{"compound": "Pca2₁ ZrO2", "system": "stress-free, uniform polarization reversal with the polar and spacer layers swapping roles", "method": "r2SCAN+rVV10", "remark": "not checked against measurements", "P_s = ΔP/2 along the c axis [μC cm⁻²]": 53.7}
{"compound": "germanium", "system": "complex of a germanium vacancy and a substitutional antimony atom, M_tot = 1 μ_B at q = 0, M_tot = 2 μ_B at q = -1", "method": "DFT-HSE06", "remark": "the spin is unsure; depends on the cell's size", "offset ΔQ of the potential energy curve minima for charge states 0 and -1 [amu^½ Å]": 3.63, "largest atomic displacement between the 0 and -1 charge states [Å]": 0.18}
{"compound": "silicon", "space_group": "Fd-3m, cubic", "system": "decohesion at a (111) layer of interstitial fluorine atoms, fluorine sheet concentration 1.95/nm², equivalent to 1 in every 4 primitive planar cells, neutral supercell, split at an interlayer distance of 2.36 Å", "method": "r2SCAN+rVV10 on r2SCAN geometries", "remark": "not checked against measurements", "W_sep(with F) − W_sep(pure) per F atom for rigid cleavage [eV]": -2.45, "rigid-block cohesive strength estimated at the separation of maximum traction in r2SCAN [GPa]": 17.9, "relative change in maximum cleavage stress with respect to the pristine crystal, estimated at the separation where the r²SCAN traction peaks [%]": -21.3}
{"compound": "SiF4 adsorbed on bare rutile SnO2(110)", "system": "coverage 0.78 per nm², reacted: split into SiF3 (on O and Sn) and F (on Sn), 1 Si-F bond opened", "method": "r2SCAN+rVV10", "remark": "not checked against measurements; depends on the slab's thickness; other products may be lower", "reaction energy for chemisorption from the gas, with reaction at the surface (negative = exothermic) [eV]": -2.25}
{"compound": "GeSi3", "space_group": "P-4m2", "system": "Mo on Ge's site, an ordered alloy", "method": "DFT-r2SCAN", "remark": "may be far off, from a poor partition", "Bader charge of the Mo atom in charge state 0 [e]": 0.29, "Bader charge of the Mo atom in charge state -1 [e]": 0.18}
{"compound": "hexacoordinate site on the (01-12) face of GaF3", "system": "reaction Ga(CH3)2* + F* + Al(CH3)3(g) → Ga(CH3)3* + AlF(CH3)2(g) at a top Ga atom (originally bonded to 6 F), 2.01 nm² slab cell", "method": "HSE06-D3(BJ)//r2SCAN+rVV10", "remark": "not checked against measurements; a state may be metastable", "energy change on ligand uptake [eV]": -0.45}
{"compound": "clean (110)-oriented RuAl surface", "system": "surface Ru atom (bonded to H, 6 Al and 4 Ru, and to Si of the adsorbate; 0.1 Å above the adsorbate-free surface's top heavy atom; one of 2 alike) beside reacted SiH3(NEt2) (split into C4H11NSi (on Al and Ru) and 2 × H (on Ru)), adsorbed at an areal density of 1.00/nm²", "method": "RPBE ΔSCF on r2SCAN+rVV10 geometries", "remark": "its lab check passed, but had no case like this; its calibration, in a metal, may not carry over; other products may be lower", "Ru 3d5/2 binding energy (referenced to the Fermi level, calibrated to one measured line) [eV]": 278.98}
{"compound": "tetragonal (P42/nmc) ZrO2 with Si on 6.25% of the cation sites", "system": "clamped to the polar phase's (001) plane at +1% biaxial strain, in its own lowest orientation, one quasi-random Zr30Si2O64 cell", "method": "HSE06 on r2SCAN+rVV10 geometries", "remark": "the same calculation in r2SCAN+rVV10 missed its lab check; the tetragonal cell is distorted, and is tetragonal only on average", "total energy referenced to the monoclinic film [meV per formula unit]": 30.8}
{"compound": "amorphous mixed oxide of indium, gallium and zinc in the atomic proportions 4:1:1", "system": "Zn atom (bonded to 6 O at 2.05 to 2.40 Å), quenched, defect-free, sample ID 2", "method": "HSE06 on r2SCAN geometries", "remark": "such values missed their lab check; a learned potential made the glass", "C_Q (e²qQ/h) of ⁶⁷Zn [MHz]": 14.1}
{"compound": "gaseous Zn(OtBu)⁻", "system": "singlet, anion of: (tert-butoxo)zinc", "method": "ωB97X-D3(BJ)", "charge on the Zn atom from Hirshfeld population analysis (HPA) [e]": -0.35, "t-butoxide ligand charge (Hirshfeld) [e]": -0.66}
{"compound": "V_O with added H near the a-HfO2/a-InGaZn4O7 interface", "system": "distance from interface 2 into the amorphous InGaZn4O7: 0.1 Å", "method": "DFT-HSE06", "remark": "one site in one model; shallow levels aren't counted; the passivant doesn't stay bonded at the defect; includes a wider rearrangement of the stack; its depth differs with its charge", "equilibrium charge state over the entire bandgap of amorphous InGaZn4O7 [e]": 3}
{"compound": "wurtzite AlN", "space_group": "P63mc", "system": "vacancy of Al next to interstitial H, charge +1, spin 3/2, about Cs symmetry, nucleus: Al with 4 N at 1.87 to 1.90 Å, 1.9 Å from the atom with the most spin, mean of 2 alike", "method": "DFT-HSE06", "remark": "a state with opposed spins is lower; the ground state is unsure", "e²qQ/h of ²⁷Al [MHz]": 5.09, "electric field gradient asymmetry parameter": 0.09, "Voronoi spin population of the atom [electrons]": 0.002, "integrated s spin density inside the atomic PAW sphere [electrons]": -0.003, "p-orbital spin population in the atom's PAW sphere [electrons]": -0.005, "d-orbital spin population in the atom's PAW sphere [electrons]": 0.004}
{"compound": "β-Si3N4", "space_group": "P63/m", "system": "Ti on Si's site next to a vacancy of N, charge -3, spin 1, on the N site with 3 Si at a mean 1.74 Å, about Cs symmetry, nucleus: Si with 4 N at 1.71 to 1.75 Å, 5.14 Å from the atom with the most spin, mean of 2 alike", "method": "DFT-HSE06", "remark": "the ground state is unsure; the isotropic part lacks core polarization", "²⁹Si isotropic hyperfine coupling constant [MHz]": -5.40, "A_dip(²⁹Si) (A∥ = A_iso + 2A_dip) [MHz]": -0.28}
{"compound": "AuIn2", "space_group": "Fm-3m, cubic", "method": "DFT-HSE06", "remark": "not checked against measurements", "ρ₀λ product (constant mean free path approximation) [×10⁻¹⁶ Ω m²]": 11.0}
{"compound": "vacuum-separated HfO2 (110) slab containing 8 cation planes and constructed from the non-centrosymmetric orthorhombic structure (space group Pca2_1)", "system": "c-axis polarization, 1 NH3 added to each side of the slab, in-plane cell area 36 Å²", "method": "one-shot HSE06 on r2SCAN+rVV10 orbitals and geometries", "remark": "not checked against measurements; sensitive to the arrangement of H", "Δ(E_vac − E_VBM) relative to the bare film (bulk VBM, mean of the two faces) [eV]": 0.09}
{"compound": "a-InGaZnO4 (cooling rate 3 K/ps)", "system": "In atom (bonded to 5 O; 2.78 Å from the defect) at an O vacancy (charge +2; the missing O was bonded to 2 In, 1 Ga and 1 Zn; nearest metals Zn at 2.0 Å, In at 2.4 Å, Ga at 2.6 Å, In at 2.8 Å and Zn at 3.2 Å)", "method": "DFT-r2SCAN", "remark": "not checked against measurements; a learned potential made the glass; without the cell's charged background, about 0.2 eV higher per unit of positive charge; with the core hole its sign may differ", "initial-state In 1s core-level shift (CLS) from the mean In binding energy in the defect-free film [eV]": 0.47, "In 1s binding energy shift in the initial-state approximation, relative to the same atom without the defect [eV]": 0.01}
{"compound": "amorphous mixed oxide of indium, gallium and zinc in the atomic proportions 3:1:2", "system": "O atom (bonded to 3 In and 1 Zn; 3.61 Å from the defect) at an O vacancy holding one H (charge +1; as H on metal; the missing O was bonded to 2 In and 2 Zn; nearest metals Zn at 1.9 Å, In at 2.1 Å, In at 2.9 Å, Zn at 3.1 Å and Ga at 3.1 Å)", "method": "HSE06 on r2SCAN geometries", "remark": "such values missed their lab check; a learned potential made the glass", "¹⁷O NMR quadrupolar coupling parameter C_Q [MHz]": -2.06}
{"compound": "gas-phase dissociative electron attachment e⁻ + Nb(O)Me2 → NbMe2⁻ + O", "method": "B2GP-PLYP-D3(BJ)//ωB97X-D3(BJ)", "remark": "not checked against measurements; a ground state's spin is unsure", "thermochemical threshold E_th(0 K) [eV]": 7.43}
{"compound": "GaAs (F-43m) with a substitutional magnesium concentration of 1.4×10²¹ cm⁻³ (6.25% of the gallium sublattice)", "system": "periodic charge-neutral doping, pristine r2SCAN lattice constants, SOC not included", "method": "DFT-r2SCAN", "remark": "not checked against measurements", "Fermi level depth below the valence band maximum (undoped host, rigid-band approximation, same hole concentration) [eV]": 0.348, "electronic density of states at E_F from the undoped band structure, held rigid with the same number of valence band holes [per eV per cm³]": 6.4e+21}
{"compound": "O-covered Ir(111) (0.25 ML, fcc sites, 2×2)", "system": "C atom (in C14H17Ru; bonded to 2 H and C, and to Ir of the surface) of the adsorbed product of the step Ru(EtCp)2 → C14H17Ru* + H* (Ru(EtCp)2 dissociates at a C-H bond of an ethyl's CH3), adsorbed at an areal density of 0.98/nm²", "method": "RPBE ΔSCF on r2SCAN+rVV10 geometries", "remark": "not checked against measurements; the product may have lower forms", "core-level C 1s binding-energy shift (relative to C bonded to 2 H and 2 C in gaseous Ru(EtCp)2, after adding the adsorbate-free surface's work function) [eV]": -2.04}
{"compound": "I⁻ + CCl⁺ ion-pair channel of gas-phase CClI under electron impact", "method": "B2GP-PLYP-D3(BJ)//ωB97X-D3(BJ)", "remark": "not checked against measurements", "thermochemical threshold E_th(0 K) [eV]": 7.86}
{"compound": "hydroxylated α-Al2O3(0001), with 15.3 bridging OH per nm², after replacing 15.3 OH per nm² by F", "system": "1.37 nm² cell", "method": "r2SCAN+rVV10", "remark": "from a provisional projection", "bond-averaged F-Al ICOHP for added F atoms with Al coordination number 2 [eV]": -5.29, "mean ICOBI per F–Al bond, added F with 2 Al neighbours": 0.37}
{"compound": "a-Ga-Zn-O (cation ratio Ga:Zn = 1:5)", "system": "O atom (neighbours Ga at 1.84 Å (which has 3 O), Ga at 1.87 Å (4 O), Zn at 1.97 Å (4 O); 3.18 Å from the defect) at an O vacancy holding one H (charge 0; as H on metal; the missing O was bonded to 1 Ga and 2 Zn; nearest metals Zn at 1.8 Å, Zn at 2.1 Å, Zn at 2.7 Å, Zn at 2.8 Å and Ga at 2.8 Å)", "method": "HSE06 on r2SCAN geometries", "remark": "a learned potential made the glass; the structure isn't a minimum in HSE06; this form is never the stable one in HSE06", "local s spin magnetization inside the PAW sphere [electrons]": 0.007, "p-orbital spin population in the atom's PAW sphere [electrons]": 0.079}
{"compound": "reaction of adsorbed ScCp2Cl with adsorbed AlI3 to give adsorbed ScCp2 and adsorbed AlClI3 on the Al/Sc-terminated (111) surface of Al3Sc", "method": "r2SCAN+rVV10//rev-vdW-DF2", "remark": "this method puts whole depositions too far uphill", "reaction energy for separately adsorbed reactants and products [eV]": 0.76}
{"compound": "Ba2Nb5O9", "space_group": "P4/mmm", "system": "r2SCAN structure", "method": "LAK", "Sharvin conductance per unit area through the (001) plane [×10¹⁵ S/m²]": 0.0643, "Sharvin conductance per unit area through the (100) plane [×10¹⁵ S/m²]": 0.308, "Sharvin conductance per unit area through the (110) plane [×10¹⁵ S/m²]": 0.284, "Sharvin conductance per unit area through the (101) plane [×10¹⁵ S/m²]": 0.292, "Sharvin conductance per unit area through the (111) plane [×10¹⁵ S/m²]": 0.278}
{"compound": "CH3NH2(ads) → CH3NH(ads) + H(ads) on RhAl(110) with mixed Al/Rh termination", "method": "rev-vdW-DF2", "remark": "this method missed its lab check", "energy barrier for the surface reaction from the adsorbed initial state [eV]": 1.09, "transition-state energy relative to the gas-phase reactant [eV]": 0.02}
{"compound": "gas-phase dissociative ionization e⁻ + MoCl(NMe2) → Mo(NMe2)⁺ + Cl + 2 e⁻", "method": "PBE0-D3(BJ)//ωB97X-D3(BJ)", "remark": "not checked against measurements", "thermochemical threshold E_th(0 K) [eV]": 10.65}
{"compound": "amorphous mixed oxide of indium, gallium and zinc in the atomic proportions 1:1:4", "system": "O atom (bonded to 1 In, 1 Ga and 2 Zn; to 1 In, 1 Ga and 1 Zn without the defect; 3.53 Å from the defect) at interstitial H (charge -1; as a hydroxyl; nearest metals Ga at 2.5 Å, Zn at 2.7 Å, In at 2.8 Å, Ga at 3.4 Å and Zn at 3.6 Å)", "method": "HSE06 on r2SCAN geometries", "remark": "such values missed their lab check; a learned potential made the glass; metals trap two of the electrons, and in HSE06 such forms are almost never as stable as charge +1; includes a lasting rearrangement of the glass; the sign means little, as η is near 1", "¹⁷O NMR quadrupolar coupling parameter C_Q [MHz]": -2.67}
{"compound": "amorphous mixed oxide of indium, gallium and zinc in the atomic proportions 1:3:2", "system": "In atom (neighbours O at 2.12, 2.12, 2.15, 2.18 and 2.20 Å; nearest metal Ga at 2.97 Å; 3.4 Å from the defect) at an O vacancy holding two H (charge +1; as two H on metals; the missing O was bonded to 1 In, 1 Ga and 2 Zn; nearest metals Ga at 1.7 Å, Zn at 1.9 Å, Zn at 2.3 Å, In at 2.8 Å and Zn at 3.5 Å)", "method": "DFT-r2SCAN", "remark": "a learned potential made the glass; this method's Ga and In couplings were 30 to 70% too small in two measured radicals; the isotropic part lacks core polarization; this form is never the stable one in HSE06", "Fermi contact term for ¹¹⁵In [MHz]": -6.5, "principal value of A(¹¹⁵In) with the smallest magnitude [MHz]": -1.7, "second-strongest principal hyperfine coupling to the indium-115 nucleus [MHz]": -8.4, "largest-magnitude principal value of the ¹¹⁵In hyperfine tensor [MHz]": -9.5}
{"compound": "a 6-atom Ir cluster on monolayer MoSe2", "system": "unreacted with the surface", "method": "rev-vdW-DF2", "remark": "the same calculation in r2SCAN+rVV10 missed its lab check", "energy of the heaped or upright form less the flat-lying form [eV]": -1.30}
{"compound": "a-SiO2 (4.1 OH/nm²)", "system": "reaction OH* + ethanedithiol → C2H5S2* + H2O (ethanedithiol = 1,2-ethanedithiol), 1.45 nm² periodic slab, gas held at 10 Pa", "method": "transition-state theory on optB88-vdW//r2SCAN+rVV10", "remark": "not checked against measurements; one patch of a glass that a learned potential made; the slab has a lower form", "Arrhenius activation energy of the gaseous product's desorption step, 250 °C [eV]": 0.59, "log10 of the rate coefficient for desorption of the gaseous product in s⁻¹ at 250 °C": 10.5}
{"compound": "the fourth transition state in the aqueous cleavage of the Si-N bond of Si(NH2)(OH)2-NHSiH3 (a cluster model of silicon nitride) by water", "system": "3 further explicit waters, in pure water, associative path; at this point: Si-N breaks", "method": "ωB97M-V/SMD//B3LYP-D4", "WBI(Si–N_leaving)": 0.23, "net atomic charge of the silicon centre from intrinsic atomic orbitals [e]": 1.82, "IAO partial charge of the leaving nitrogen atom [e]": -0.97}